Calculated properties

formula, symmetry, case, method, remark, result
Si(100)-2×1 fully terminated by H–Si–Si–H dimers, -, "reaction Si-H* + AlMeCl2 → Si-AlCl2* + CH4 (ligand exchange on a hydrogen-ended surface), 1.18 nm² supercell", rev-vdW-DF2//r2SCAN+rVV10, not checked against measurements, "activation barrier (from the adsorbed state) 1.29 eV; transition-state energy (relative to the separated reactants) 0.63 eV; reverse barrier (from the adsorbed products) 1.43 eV; overall barrier (largest rise from any state to a later one, desorption included) 1.29 eV"
"gallium zinc oxide (amorphous, 5 Ga per 1 Zn)", -, "Zn atom (bonded to 4 O; 3.65 Å from the defect) at an O vacancy holding one H (charge +1; as H on metal; the missing O was bonded to 3 Ga; nearest metals Ga at 1.8 Å, Ga at 2.3 Å, Ga at 3.1 Å, Zn at 3.1 Å and Ga at 3.5 Å)", HSE06 on r2SCAN geometries, such values missed their lab check; a learned potential made the glass, quadrupole coupling C_Q of ⁶⁷Zn 30.3 MHz
"indium zinc oxide (amorphous, 2 In per 1 Zn)", -, "Zn atom (bonded to 4 O; 3.51 Å from the defect) at an O vacancy holding one H (charge -1; as H on metal; the missing O was bonded to 2 In and 2 Zn; nearest metals Zn at 1.8 Å, In at 1.8 Å, Zn at 2.3 Å, In at 2.3 Å and Zn at 3.3 Å)", LAK on r2SCAN geometries, "such values missed their lab check; a learned potential made the glass; the structure isn't a minimum in HSE06; it may ionize in a larger cell; metals trap two of the electrons, and in HSE06 such forms are almost never as stable as charge +1", quadrupole coupling C_Q of ⁶⁷Zn 39.1 MHz
H at an interstitial site in amorphous In-Sn oxide (In:Sn = 9:1 at. ratio), -, mean value over the sites, HISS, "a learned potential made the glass; not checked against measurements; leaves out levels buried in the valence band, so may be too shallow; some of its traps are shallow in r2SCAN, and may ionise in a larger cell", "filled Kohn-Sham defect level relative to the conduction band minimum (charge -1, as a hydroxyl beside two trapped electrons) -0.83 eV"
N-on-O substitution close to the Al2O3/Al0.25Ga0.75N(0001) heterointerface, -, "4.5 Å into the amorphous Al2O3 from interface 2, the N face, (000-1), of Al0.25Ga0.75N against Al2O3, at a site bonded to 3 Al, Fermi level at the VBM of Al0.25Ga0.75N, against N2 molecules and O2 molecules", r2SCAN meta-GGA, one site in one model; not checked against measurements, formation energy (charge +1) 4.48 eV; formation energy (charge 0) 5.05 eV; formation energy (charge -1) 6.41 eV
adsorbate-free Ir(111), -, "surface Ir atom (bonded to H and 9 Ir; level with the adsorbate-free surface's top heavy atom) beside intact adsorbed SiH2(NEt2)2, surface coverage 0.63 nm⁻²", RPBE ΔSCF on r2SCAN+rVV10 geometries, "its lab check passed, but had no case like this; at best metastable, as a reacted form is lower", "core-level Ir 4f7/2 binding energy (from the Fermi level, calibrated to one measured line) 60.45 eV; core-level Ir 4f7/2 binding-energy shift (relative to the substrate's own line) -0.35 eV"
reaction Rh(hfac)(CO)2* → Rh(hfac)(CO)* + CO* on Rh(211) precovered with 5.6 CO per nm², -, "1.78 nm² cell, hfac: hexafluoroacetylacetonate", r2SCAN+rVV10//rev-vdW-DF2, the same calculation in rev-vdW-DF2 missed its lab check on clean surfaces' barriers; the slab's lower magnetic state isn't used, activation barrier from the adsorbed reactant 0.04 eV; energy of the transition state relative to the gas-phase reactant -3.28 eV
"Mg,W co-doped antipolar orthorhombic Pbca Hf0.5Zr0.5O2 with 3.12% Mg and 3.12% W on the cation sites", -, "cell and ions relaxed to zero stress, single Hf15Zr15MgWO64 SQS cell", HSE06 on r2SCAN+rVV10 geometries, not checked against measurements, energy relative to the polar Pca21 phase -9.0 meV per formula unit
Ge4Se3S, P-1, "Nb on Ge's site, an ordered alloy, on the 2i site with 1 S + 2 Se neighbours at a mean 2.53 Å, with the pure elements as reservoirs", rev-vdW-DF2 with HSE06 band edges, not checked against measurements, formation energy with Fermi level in mid gap 0.72 eV; most stable charge with Fermi level in mid gap 1 e
HfO2, "Pca21, no. 29", "C(O)-Sc(Hf) complex, lowest-energy configuration for each charge state", DD-r2SCAN, not checked against measurements, "relaxation volume (charge +2, Fermi level at the valence band top) 4.4 Å³; relaxation volume (charge +2, Fermi level at the conduction band bottom) 8.1 Å³"
GaN, -, "Mn(Ga)-Vac(Ga) complex, lowest-energy configuration for each charge state", r2SCAN meta-GGA, the spin is unsure; not checked against measurements, transition level above valence band (+1/0) 0.91 eV; pressure coefficient of the transition level's height above the valence band (+1/0) 5 meV/GPa; pressure coefficient of the transition level's depth below the conduction band (+1/0) 31 meV/GPa
bilayer of GaSe-type GaInSe2 (Se-In-Ga-Se from the bottom) on SnSe2 sliding from AbC AbbA to AbC BccB stacking, -, "bottom-up stacking notation, uppercase anions, strained into a commensurate 1×1 cell", optB86b-vdW, not checked against measurements, lattice constant 3.862 Å; change in the electrostatic potential step (vacuum above minus below) -8.1 mV; switchable 2D polarization (half the magnitude of the change in the vertical dipole per area) 0.036 pC/m